Simulation summary

1. monoclinic Bi2Sb2Se3Te3 in Cm: HSE06@PBE calculated E_gap 0.18 eV